Simulation summary

*OBO → *BO + *O over Mo(110); r²SCAN+rVV10//rev-vdW-DF2 (remark: the same calculation in rev-vdW-DF2 missed its lab check); activation barrier from the adsorbed reactant: 0.55 eV